| formula | symmetry | theory | remark | calculated band gap [eV] | expt. |
|---|---|---|---|---|---|
| Y2S3O12 | Pbcn, #60 | HSE06 hybrid DFT | - | 7.7 | - |
| Ga8Zn3Sr3 | Immm, #71 | r2SCAN meta-GGA | - | 0.0 | - |
| RhLa5S4 | I4/mmm, #139 | HSE06 hybrid DFT | - | 0.0 | - |
| SnGaCuSe4 | I-4, #82 | HSE06 hybrid DFT | - | 1.4 | SnGaCuSe4 (tetragonal): band gap 1.42 eV |
| Pd9Au2Zn | P4/mmm | r2SCAN meta-GGA | - | 0.0 | - |
| HoNdK2Te4 | P2/m, #10 | HSE06 hybrid DFT | 4f levels left out | 1.9 | - |
| CsIn(SO4)2 | P-3 | r2SCAN meta-GGA | - | 5.1 | - |
| NaK3P2O6F2 | P-3m1, #164 | HSE06 hybrid DFT | - | 6.5 | - |
| TiCa2O4 | P2_1/c, #14 | HSE06 hybrid DFT | - | 6.0 | - |
| PdK2O3 | P6_3/mcm, #193 | HSE06 hybrid DFT | - | 3.4 | - |
| Zn2HgS3 | Fdd2, #43 | HSE06 hybrid DFT | - | 2.1 | - |
| MoZnO4 | P2_1/c, #14 | HSE06 hybrid DFT | - | 4.8 | MoZnO4 (wolframite, P2/c): band gap 3.22 eV |
| CuInO5P | Pnma, #62 | HSE06 hybrid DFT | - | 4.1 | - |
| AgRbCsP | P2_1/m, #11 | HSE06 hybrid DFT | - | 1.7 | - |
| Ir2Rh4Ni3 | C2/m, #12 | HSE06 hybrid DFT | - | 0.0 | - |
| C10H20Cl2N4Pd | P2_1/c, #14 | HSE06 hybrid DFT | - | 3.6 | - |
| NpLi7Se6 | R3, #146 | r2SCAN meta-GGA | - | 0.7 | - |
| Rb2Si2S5 | C2/c, #15 | HSE06 hybrid DFT | - | 4.4 | - |
| GaNbO4 | P2/c | GW (G0W0@r2SCAN) | - | 4.9 | - |
| CsPdH2 | Cmcm | HSE06 hybrid DFT | - | 0.0 | - |
| GaPdAg2F6 | P-1, #2 | HSE06 hybrid DFT | - | 2.2 | - |
| AlIr2TaSr | I-4m2, #119 | r2SCAN meta-GGA | - | 0.0 | - |
| Mn3VZr2 | R-3m, #166 | r2SCAN meta-GGA | - | 0.0 | - |
| AgCaGe2 | Pnma, #62 | r2SCAN meta-GGA | - | 0.0 | - |